{"formula": "Ga2ZnLa", "sg": "P4/mmm, tetragonal", "xc": "mBEEF", "E_f [eV atom⁻¹]": -0.38}